Simulation summary

When rhombohedral YNiAl4Ge2 (R-3m) is calculated with r²SCAN, the axial strain ε_a (%) at a volume strain of 1% is 0.32 and the per cent change in c-axis length for a unit-cell volume change of 1 per cent is 0.37.
We ran r2SCAN+rVV10 on BiAsSe3 (R3m) and found that its axial strain ε_a (%) at a volume strain of 1% is 0.14 and its per cent change in c-axis length for a unit-cell volume change of 1 per cent is 0.71.
When CeMnGe (P4/nmm) is calculated with r²SCAN, the axial strain ε_a (%) at a volume strain of 1% is 0.29 and the per cent change in c-axis length for a unit-cell volume change of 1 per cent is 0.42.
When rhombohedral MgCd4S5 (R3m) is calculated with r2SCAN+rVV10, the axial strain ε_a (%) at a volume strain of 1% is 0.34 and the per cent change in c-axis length for a unit-cell volume change of 1 per cent is 0.33.
When monoclinic V3Sb2 (C2/m) is calculated with r²SCAN, the axial strain ε_a (%) at a volume strain of 1% is 0.25, the percentage b-axis strain at 1% volumetric strain is 0.50 and the per cent change in c-axis length for a unit-cell volume change of 1 per cent is 0.27.
When hexagonal Y2In (P63/mmc) is calculated with r²SCAN, the axial strain ε_a (%) at a volume strain of 1% is 0.30 and the per cent change in c-axis length for a unit-cell volume change of 1 per cent is 0.39.
We ran r²SCAN on monoclinic Ti3Ta2C4 (C2/m) and found that its axial strain ε_a (%) at a volume strain of 1% is 0.37, its percentage b-axis strain at 1% volumetric strain is 0.34 and its per cent change in c-axis length for a unit-cell volume change of 1 per cent is 0.37.
When orthorhombic YAlO3 (Pnma) is calculated with r²SCAN, the axial strain ε_a (%) at a volume strain of 1% is 0.41, the percentage b-axis strain at 1% volumetric strain is 0.32 and the per cent change in c-axis length for a unit-cell volume change of 1 per cent is 0.28.
We ran r²SCAN on PrCo2Ge2 (I4/mmm) and found that its axial strain ε_a (%) at a volume strain of 1% is 0.32 and its per cent change in c-axis length for a unit-cell volume change of 1 per cent is 0.37.
When tetragonal Zn4MnTe4Se (I-4) is calculated with r2SCAN+rVV10, the axial strain ε_a (%) at a volume strain of 1% is 0.34 and the per cent change in c-axis length for a unit-cell volume change of 1 per cent is 0.32.
When wurtzite AlN (P63mc) is calculated with r²SCAN, the axial strain ε_a (%) at a volume strain of 1% is 0.32 and the per cent change in c-axis length for a unit-cell volume change of 1 per cent is 0.36.
We ran r2SCAN+U on rhombohedral MgCrF6 (R-3) and found that its axial strain ε_a (%) at a volume strain of 1% is 0.51 and its per cent change in c-axis length for a unit-cell volume change of 1 per cent is -0.01.
When phenacite-type Ge3N4 is calculated with r²SCAN, the axial strain ε_a (%) at a volume strain of 1% is 0.35 and the per cent change in c-axis length for a unit-cell volume change of 1 per cent is 0.30.
We ran r²SCAN on melilite-type Ca2BeSi2O7 and found that its axial strain ε_a (%) at a volume strain of 1% is 0.31 and its per cent change in c-axis length for a unit-cell volume change of 1 per cent is 0.38.
We ran r²SCAN on Ta2CN (P4/mmm) and found that its axial strain ε_a (%) at a volume strain of 1% is 0.34 and its per cent change in c-axis length for a unit-cell volume change of 1 per cent is 0.33.
We ran r²SCAN on Zn2PN3 (Cmc21) and found that its axial strain ε_a (%) at a volume strain of 1% is 0.34, its percentage b-axis strain at 1% volumetric strain is 0.34 and its per cent change in c-axis length for a unit-cell volume change of 1 per cent is 0.32.